At the r2SCAN (VASP, relaxed) level, the boron impurity occupying silicon site 1 in plane 3, surrounded by 4 Si, at an amorphous Ni$_{0.50}$Si$_{0.50}$ contact on silicon (sample 1) shows an energy of segregation from the bulk of -0.395 eV, an electron barrier height shift of 0.396 eV and a ΔV on dopant incorporation of -9.17 Å³.
At the PET-MAD (a learned potential) level, a Σ13(320) grain boundary in Rh with S in hole 1 and Si for its roomy atom and P for its tight atom shows a grain boundary segregation energy per defect of -1.27 eV, a specific grain-boundary energy of -0.913 J m-2 and a grain boundary expansion of 1.72 angstrom.
According to PET-MAD (a learned potential), the Si jump along the Si(IV)–O–Si(IV) linkage in the amorphous SiO$_{2}$ network (model G, crossing no. 1, Si–O–Si angle of 117°) has a defect formation energy relative to the atom in c-Si of 3.63 eV and a migration energy barrier of 1.32 eV.
According to PET-MAD (a learned potential), a Σ11(113) iridium grain boundary with hydrogen occupying interstice 2 and phosphorus replacing the host atom at the spacious site has a grain boundary segregation energy per defect of -0.895 eV, a specific grain-boundary energy of -1.88 J m-2 and a grain boundary expansion of 1.47 angstrom.
At the PET-MAD (a learned potential, unrelaxed) level, B for Si in plane 2 (site 1, with 4 Si as neighbours) at a contact of amorphous Co0.50Si0.50 on Si, sample 4 shows an energy of segregation from the bulk of 0.18 eV.
At the PET-MAD (a learned potential, unrelaxed) level, S for Ge in plane 2 (site 5, with 4 Si as neighbours) at a contact of amorphous Ti0.50(Si,Ge)0.50 on Si0.5Ge0.5, wide sample 1 shows an energy of segregation from the bulk of -0.61 eV.
According to HSE06 (our DFT code), O/Cu(111) (ε = +1%) (remark: may be unconverged) has a work function at 1/4 ML relative to the clean surface of 1.36 eV.
According to r2SCAN (our DFT code, on a learned potential's structure, coarse mesh), a Σ3 (110) twist boundary in molybdenum with sulfur replacing the host atom at the compressed site has a grain boundary segregation energy per defect of -0.938 eV.
At the HSE06 (VASP, unrelaxed) level, Ga_Si at the a-Ti$_{0.33}$(Si,Ge)0.67/Si$_{0.5}$Ge$_{0.5}$ contact (sample 4, plane 3, site 2, neighbours: 1 Ge, 3 Si) shows an energy of segregation from the bulk of -0.709 eV and an electron barrier height shift of 0.609 eV.
According to HSE06 + SOC, the phosphorus impurity occupying silicon site 4 in plane 3, surrounded by 4 Si, at an amorphous Ti$_{0.50}$Si$_{0.50}$ contact on silicon (sample 14) has an energy of segregation from the bulk of -0.912 eV and an electron barrier height shift of -0.108 eV.
At the a tunnelling model on r2SCAN (VASP, relaxed) level, an amorphous Ti$_{0.50}$Ge$_{0.50}$ contact on Ge (sample 2) with B at void site 1 of the film, next to 3 Ti and 5 Ge atoms shows a log10(contact resistivity in ohm-cm²) of -9.15.
At the DFT (r2SCAN) level, a 3-fold supercell of the Cu Σ27(115) boundary doped interstitially with S at site 1 shows a grain boundary segregation energy per defect of -0.795 eV, a specific grain-boundary energy of 0.55 J m-2, a grain boundary expansion of 0.570 angstrom and a specific grain boundary resistance of 0.4097 fΩ m².
According to PET-MAD (a learned potential), the Sb diffusion step at the model B Si(001)–SiO$_{2}$ boundary (pathway Si3+–Si3+–O, entry 2, r(Si–Si) = 2.26 Å, θ(Si–O–Si) = 125°) has a defect formation energy relative to the atom in c-Si of 3.92 eV and an E$_{final}$ − E$_{initial}$ for the jump of 0.998 eV.
According to PET-MAD (a learned potential), As hopping along Si⁰-Si¹⁺-O at a Si(111)/SiO2 interface, model A (entry 34: Si-Si 2.35 Å, Si-O-Si 139°) at +5.0% strain has a defect formation energy relative to the atom in c-Si of 1.03 eV and an E$_{final}$ − E$_{initial}$ for the jump of 1.78 eV.
At the PET-MAD (a learned potential) level, Cu Σ11(332) GB (structure II) + O_i (site 1) shows a grain boundary segregation energy per defect of -0.991 eV, a specific grain-boundary energy of 0.332 J m-2 and a grain boundary expansion of 0.329 angstrom.
According to the mean of r2SCAN and BEEF-vdW, O$_{2}$ on O-precovered Ru(0001) (θ$_{O}$ = 3/8 ML, O away from the pair) has an O$_{2}$ dissociation barrier of 0.00 eV, a dissociative adsorption energy of O$_{2}$ of -4.03 eV and a work function of the surface before the arrival of O$_{2}$ of 5.73 eV.